Calculated properties

C in place of one Al atom 2.9 Å below the Al-terminated NiAl(100) surface
functional: RPBE on rescaled rev-vdW-DF2 geometries
remark: the same calculation in rev-vdW-DF2 missed its lab check on pure metals; metastable, as a structure with a displaced host atom lies lower; reference state: a host atom moved far off its site; reference state: metastable, as a structure with a displaced host atom lies lower
segregation energy E_seg with respect to the same type of site at a depth of 5.7 Å (negative if this site is favoured): -0.36 eV